Within vdW-DF3-opt2, neutral antisite S on the Se sublattice (next to 3 Hg and 1 Zn) in HgZn2SSe2 [P3m1] (24-atom cell, from the pure elements) (remark: doubtful: it includes the strain energy of another functional's geometry) is found to have a formation energy E_f of -0.3 eV. Within TM, a neutral Zr vacancy (site 2 of 2) in Hf4Zr3C7 [R-3m] (42-atom cell, from the pure elements) (remark: doubtful: it includes the strain energy of another functional's geometry) is found to have a formation energy E_f of 9.9 eV. Within HSE, a neutral Te vacancy in La4As2TeS [Imma] (32-atom cell, from the pure elements) (remark: doubtful: it includes the strain energy of another functional's geometry) is found to have a formation energy E_f of 4.1 eV. A neutral As vacancy in Ca5As4P4 [C2/m] (26-atom cell, from the pure elements) was studied in PET-OMat-S+D3(BJ) (machine-learned potential), where its formation energy E_f equals 1.5 eV. A neutral O vacancy (4-fold site) in NaUO4 [R-3m] (24-atom cell, from the pure elements) was studied in GGA-PBEsol, where its formation energy E_f equals 0.0 eV. Neutral antisite Ni on the P sublattice in UNi2P2 [I4/mmm] (25-atom cell, from the pure elements) was studied in GGA-PBEsol, where its formation energy E_f equals 1.4 eV. A neutral Sn vacancy (site 1 of 3) in PbSn3S4 [Pm] (32-atom cell, from the pure elements) was studied in r²SCAN+rVV10, where its formation energy E_f equals 2.1 eV. A neutral Te vacancy (site 3 of 7) in CdZn7SeTe7 [Pm] (32-atom cell, from the pure elements) was studied in r²SCAN, where its formation energy E_f equals 3.4 eV. Neutral interstitial N in Y6Sb5Se [C2/m] (36-atom cell, from the pure elements) was studied in r²SCAN, where its formation energy E_f equals 0.3 eV. A neutral In vacancy (site 1 of 2) in TlIn4I5 [Immm] (30-atom cell, from the pure elements) was studied in MACE-MPA-0 (machine-learned potential), where its formation energy E_f equals 0.3 eV. Within r²SCAN, neutral antisite Ca on the Te sublattice (next to 3 Ca, 1 Sc and 2 Y) in Ca4Y3ScTe8 [R-3m] (32-atom cell, from the pure elements) is found to have a formation energy E_f of 5.6 eV. A neutral Co-on-Ni antisite in Co4NiCu [P-6] (36-atom cell, from the pure elements) was studied in r²SCAN+rVV10, where its formation energy E_f equals 0.0 eV.